GePbSiSn (P-4m2, No. 115), 2/2 superlattice | SevenNet-0 (machine-learned potential) | polycrystalline shear modulus in the Voigt-Reuss-Hill approximation: 13.44 GPa | Hill Young's modulus E_H: 37.05 GPa | elastic modulus C11: 68.02 GPa | elastic modulus C12: 39.08 GPa | elastic modulus C13: 43.37 GPa | elastic modulus C33: 68.29 GPa
Br3Cl3K2Se (R-3m, No. 166), 2/2 superlattice | MACE-MPA-0 (machine-learned potential) | volume: 32 Å3/atom